Computed values

We ran PBE+D3(BJ) on Bi3SbTe6 [Pm, no. 6] and found that its average distance d_avg from Bi to the 6 nearest atoms is 3.148 angstrom and its average distance d_avg from Sb to the 6 nearest atoms is 3.090 angstrom. When L12-ordered Fe3Pt (111) (film 8.5 angstroms in thickness) is calculated with WC, the magnetization M is 2.11 μB per atom.